DFT results

formula	space group	case	functional	average volume per atom [Å3/atom]
hexagonal ordered Mg0.5Zn1.5Pd	P6/mmm	-	OFR2	15.7
trigonal F6LiTlZr	P312	-1.5% biaxial strain in the (0001) plane	AM05	17.3